Simulation summary

At the DFT-PBE level, a free-standing 2D crystal of MoReS4 shows a work function Φ of 4.46 eV.
At the DFT-r2SCAN level, a sheet of ZrSnSe2Te2 (remark: doubtful) shows a work function Φ of 5.66 eV.
According to DFT-PBEsol, a sheet of FeS (-1.5% uniaxial strain in its plane, at right angles to a shortest lattice vector) has a work function Φ of 4.86 eV.
According to LDA+SOC, a free-standing 2D crystal of aluminum antimonide (AlSb) (remark: doubtful) has a work function Φ of 4.35 eV.
According to PBE+U, a free-standing 2D crystal of silver(II) fluoride (AgF2) has a work function Φ of 6.98 eV.
At the PW91 level, a sheet of HfTiS2Se2 shows a work function Φ of 5.51 eV.
At the DFT-PBEsol level, a sheet of SeMoO6 (on the lattice of WMoO6) (remark: doubtful) shows a work function Φ of 8.61 eV.
At the r²SCAN+rVV10 level, a free-standing 2D crystal of platinum(II) sulfide (PtS) shows a work function Φ of 5.50 eV.
At the DFT-PBEsol level, a free-standing 2D crystal of HfVS4 shows a work function Φ of 5.80 eV.
According to DFT-PBE, a free-standing 2D crystal of iron telluride (FeTe) (on the lattice of FeSe) has a work function Φ of 4.32 eV.
At the PBE+SOC level, a free-standing 2D crystal of WVS4 (+1.6% biaxial strain in its plane) shows a work function Φ of 5.89 eV.
At the DFT-PBEsol level, a free-standing 2D crystal of SrSbSe2H (on the lattice of SrSbSe2F) shows a work function Φ of 4.79 eV.
According to DFT-PBEsol, a free-standing 2D crystal of HfNbSe4 has a work function Φ of 5.04 eV.
At the optB86b-vdW level, a sheet of VMoS4 shows a work function Φ of 6.09 eV.
According to DFT-PBE, a free-standing 2D crystal of WReS4 (+2% biaxial strain in its plane) has a work function Φ of 4.23 eV.
At the DFT (LDA) level, a free-standing 2D crystal of WReS3Se (remark: doubtful) shows a work function Φ of 4.68 eV.